Calculated properties

| Compound | Symmetry | Functional | Cell volume per atom [Å³ per atom] |
|---|---|---|---|
| Pa3Si5Se2 | I4/mmm | r²SCAN | 19.8 |
| Bi8W60Zr8Cs | P4/mmm | r2SCAN+rVV10 | 19.4 |
| Al32Na5Ge4 | P4mm | r2SCAN+rVV10 | 17.8 |
| Cs2BaSiO4 | P213 | r²SCAN | 19.9 |
| Mo11K24O45 | Pm | r²SCAN | 18.9 |
| CaAl2ThO6 | Pmc21 | r²SCAN | 10.6 |
| Al2YbO4 | P21 | HSE | 13.1 |
| BaMg6Al6Ti2O20 | R-3 | r2SCANh | 9.8 |